MnGe6Se8 [R-3]
functional: r2SCAN + SOC
orbital moments (spins along c, Mn): 0.028 μB
orbital moments (spins along a, Mn): 0.029 μB

LaHfZrIr2 [I-4m2]
functional: r2SCAN meta-GGA
field gradient Vzz (Hf): 21.3 ×10²¹ V/m²

Ca5Sb2As [Pnma]
functional: r2SCAN+rVV10
net magnetic moment: 0.0 μB per atom

ordered In1.5Ga0.5O3 [Ia-3], at 300 K
functional: r2SCAN meta-GGA
frequency below which heat is carried (50%): 56 cm-1
frequency below which heat is carried (90%): 122 cm-1